DFT results

| Crystal | Symmetry | Case | Functional | Result |
|---|---|---|---|---|
| ZnSnSb2 | I-42d | Ag substituting for Zn, 1 in 8 | r²SCAN | length of lattice vector a 6.308 Å; c-axis length 12.75 Å; average bond length at the dopant site (4 nearest neighbors) 2.692 Å; relative change in volume per atom 0.365 % |
| EuO2Sr | P4/mmm | - | GGA-PBE | length of lattice vector a 3.627 Å; c-axis length 5.142 Å; ρ 6.669 g/cc; average nearest-neighbor distance 2.564 Å; shortest interatomic distance d_min 2.564 Å |
| GeO8Si2Sn | Pm | substitutional F on the O site (FO) (site 4 of 8), 12.5% F-doped | r²SCAN | length of lattice vector a 4.640 Å; b 2.912 Å; c-axis length 9.384 Å; average bond length at the dopant site (3 nearest neighbors) 2.181 Å; relative change in volume per atom 13.43 % |
| GeSi2C2Sn | P3m1 | Ga substituting for Si (next to 4 Ge), 25% Ga | GGA-PBEsol | length of lattice vector a 3.442 Å; c-axis length 18.11 Å; average bond length at the dopant site (4 nearest neighbors) 2.413 Å; relative change in volume per atom -0.102 % |
| Al2CaSi2 | P-3m1 | substitutional In on the Si site (InSi), substituted fraction x = 1/12 | GGA-PBEsol | length of lattice vector a 4.149 Å; c-axis length 7.077 Å; average bond length at the dopant site (4 nearest neighbors) 2.690 Å; relative change in volume per atom 1.897 % |
| ZnBi | Pbca | Pb substituting for Bi, 12.5% Pb | LDA | length of lattice vector a 6.161 Å; b 7.943 Å; c-axis length 8.068 Å; average bond length at the dopant site (5 nearest neighbors) 2.854 Å; relative change in volume per atom -3.322 % |
| half-Heusler FeSbTi | - | substitutional Nb on the Ti site (NbTi), substituted fraction x = 1/8 | GGA-PBE | length of lattice vector a 5.965 Å; average bond length at the dopant site (4 nearest neighbors) 2.566 Å; relative change in volume per atom -0.242 % |
| As2CuMn3 | P4mm | substitutional P on the As site (PAs) (next to 4 Cu and 5 Mn), 12.5% P-doped | GGA-PBEsol | length of lattice vector a 3.644 Å; c-axis length 5.919 Å; average bond length at the dopant site (9 nearest neighbors) 2.415 Å; relative change in volume per atom -1.321 % |